DFT results

When gaseous GeEt3⁺ (singlet, cation of: triethylgermanium) is calculated with ωB97X-D3(BJ), the Ge-C distance (center to ligand) is 1.918 Å and the C-Ge-C angle is 120 degrees.
We ran ωB97X-D3(BJ) on gaseous GeMeCl3⁺ (doublet, cation of: trichloro(methyl)germane) and found that its Ge-C distance is 2.256 Å, its Ge-Cl distance (center to ligand) is 2.068 Å, its C-Ge-Cl angle is 100 degrees and its Cl-Ge-Cl angle is 117 degrees.
When gaseous GeMe3(StBu) is calculated with PBE0-D3(BJ), the Ge-C distance (centre to ligand) is 1.950 Å, the Ge-S distance (centre to ligand) is 2.232 Å, the intrinsic atomic orbital charge on the central Ge is 0.93 e and the Bader charge on the central Ge is 1.58 e.
We ran PBE0-D3(BJ) on gaseous GeMe3(OAc) and found that its Ge-C distance (centre to ligand) is 1.937 Å, its shortest Ge-O distance (centre to ligand) is 1.850 Å, its longest Ge-O distance (centre to ligand) is 2.896 Å, its intrinsic atomic orbital charge on the central Ge is 1.21 e and its Bader charge on the central Ge is 1.80 e.
We ran ωB97X-D3(BJ) on gaseous GeMe2Cl⁺ (singlet, cation of: chlorodimethylgermanium) and found that its Ge-C distance (center to ligand) is 1.905 Å, its Ge-Cl distance is 2.069 Å, its C-Ge-C angle is 130 degrees and its C-Ge-Cl angle is 115 degrees.
We ran PBE0-D3(BJ) on gaseous GeMe3(SiMe3) and found that its Ge-C distance (centre to ligand) is 1.961 Å, its Ge-Si distance (centre to ligand) is 2.382 Å, its intrinsic atomic orbital charge on the central Ge is 0.70 e and its Bader charge on the central Ge is 1.02 e.
We ran ωB97X-D3(BJ) on gaseous GeMe3I (name: iodotrimethylgermane) and found that its Ge-C distance (center to ligand) is 1.942 Å, its Ge-I distance is 2.516 Å, its C-Ge-C angle is 112 degrees and its C-Ge-I angle is 107 degrees.
We ran ωB97X-D3(BJ) on gaseous GeMe2⁺ (doublet, cation of: dimethylgermanium) and found that its Ge-C distance (center to ligand) is 1.932 Å and its C-Ge-C angle is 119 degrees.
When gaseous GeMe3(OSiH3) (name: trimethyl(siloxy)germane) is calculated with ωB97X-D3(BJ), the Ge-C distance (center to ligand) is 1.945 Å, the Ge-O distance is 1.797 Å, the smallest C-Ge-C angle is 112 degrees, the largest C-Ge-C angle is 113 degrees, the smallest C-Ge-O angle is 105 degrees and the largest C-Ge-O angle is 107 degrees.
We ran PBE0-D3(BJ) on gaseous GeMe3(OSiMe3) and found that its Ge-C distance (centre to ligand) is 1.943 Å, its Ge-O distance (centre to ligand) is 1.781 Å, its intrinsic atomic orbital charge on the central Ge is 1.22 e and its Bader charge on the central Ge is 1.85 e.
We ran ωB97X-D3(BJ) on gaseous GeEtCl⁻ (doublet, anion of: chloro(ethyl)germanium) and found that its Ge-C distance (center to ligand) is 2.033 Å, its Ge-Cl distance is 2.357 Å and its C-Ge-Cl angle is 93 degrees.
We ran ωB97X-D3(BJ) on gaseous Ge(vinyl)2⁻ (doublet, anion of: divinylgermanium) and found that its Ge-C distance (center to ligand) is 1.983 Å and its C-Ge-C angle is 95 degrees.
We ran ωB97X-D3(BJ) on gaseous GeMe(OH)⁺ (doublet, cation of: hydroxo(methyl)germanium) and found that its Ge-C distance is 1.975 Å, its Ge-O distance is 1.714 Å and its C-Ge-O angle is 109 degrees.
When gaseous GeMe4 (name: tetramethylgermane) is calculated with ωB97X-D3(BJ), the Ge-C distance (center to ligand) is 1.954 Å, the smallest C-Ge-C angle is 109 degrees and the largest C-Ge-C angle is 110 degrees.
When gaseous GeMe3(OPh) is calculated with PBE0-D3(BJ), the Ge-C distance (centre to ligand) is 1.933 Å, the Ge-O distance (centre to ligand) is 1.813 Å, the intrinsic atomic orbital charge on the central Ge is 1.22 e and the Bader charge on the central Ge is 1.82 e.
We ran ωB97X-D3(BJ) on gaseous GeMe(NMe2) (name: (dimethylamido)(methyl)germanium) and found that its Ge-C distance (center to ligand) is 1.996 Å, its Ge-N distance is 1.825 Å and its C-Ge-N angle is 100 degrees.